DFT results

the reaction 5 TiI4(g) + 29/3 SiH3CH3(g) → Ti5Si3(s) + 20/3 SiI3CH3(g) + 13 H2(g) + 3 CH4(g) was studied in rev-vdW-DF2 (remark: this method missed its lab check, putting depositions too far uphill), where its reaction energy (electronic) equals 0.23 eV, its reaction free energy at 200 °C with each gas at 1 bar equals -3.29 eV, its reaction free energy at 300 °C with each gas at 1 bar equals -3.95 eV and its reaction free energy at 400 °C with each gas at 1 bar equals -4.66 eV.